Ti4TaW3C4 (Cm) by PET-MAD-S 1.6 (machine-learned potential) -> bulk modulus 225 GPa
AlB2P3 (Amm2) by PBE+D3(BJ) -> energy of formation 0.33 eV per atom
TiV3O8 (P2/m), under an applied pressure of 10 GPa by rSCAN -> net moment 0.25 μB per atom
kochkarite (PbBi4Te7), uniaxially strained by +0.8% along [11-20] by PBE+D3(BJ) -> hole mass (harmonic mean over directions) 0.076 m_e
La2AgPbSi2 (Imm2) by optB88-vdW -> density of states within about 0.2 eV of the Fermi level 0.535 states/eV per atom
ordered W0.5Mo0.5Te1.25S0.25Se0.5 (Cm), +2.4% biaxial strain parallel to (100), zero out-of-plane strain by r²SCAN+rVV10 -> mean electron mass 0.75 electron masses
ScTaO4 (P21/c) by PBE -> volume 12.0 Å³ per atom
LuInTa2O8 (P2), +3% biaxial strain parallel to (001), zero out-of-plane strain by HSE06@PBE -> theoretical smallest direct gap 5.265 eV
Pb4GeSeTe4 (R3m) by PW91 -> volume 33.0 Å³ per atom
LaFe3B4O12 (R32) by rSCAN (remark: not the ground state) -> largest spin moment on one atom 4.187 μB
NaLiBa2Bi2 (P-62m) by PBE -> hole mass (harmonic mean over directions) 0.137 m_e
Hg2Zn2S3Se (P3m1), -1.2% biaxial strain in the (11-20) plane by PBE -> volume 24.0 Å³ per atom
AlBN2 (P3m1), (0001) in-plane biaxial strain of -3.6% by MACE-MPA-0 (machine-learned potential) -> energy relative to the unstrained cell 37.58 meV/atom, mean in-plane stress, positive in tension -21.47 GPa
In8Te2Se5S, sheet, -3% uniaxial strain in its plane, at right angles to a shortest lattice vector by PBEsol -> hole mass (harmonic mean over directions) 0.506 m_e, energy relative to the unstrained cell 4.907 meV/atom, uniaxial stress, positive in tension -1.460 N/m
KLiPdBr4 (Pmmm) by PBE -> energy of formation -1.11 eV per atom
SnHfSiO6 (P222_1), ordering with P2221 symmetry, 0% of pairs unlike by MACE-MPA-0 (machine-learned potential) -> volume 20.2 Å³ per atom